Computed values

Formula  Symmetry  Functional  Remark  Result
KAlTe2  I-42d  PET-OMAD-S+D3(BJ) (machine-learned potential)  doubtful: it relaxed to a cell whose proportions differ from the given one's by over 8%  ΔH_f -0.7 eV/atom
Pt3Cd2Cu  P-3m1  GGA-PBEsol  -  density of states N(E) averaged over approximately E_F ± 0.2 eV 0.545 states/eV per atom; G_H 52.60 GPa; VRH Young's modulus 144.1 GPa; second-order elastic constant C11 262.8 GPa; second-order elastic constant C12 131.0 GPa; second-order elastic constant C13 149.2 GPa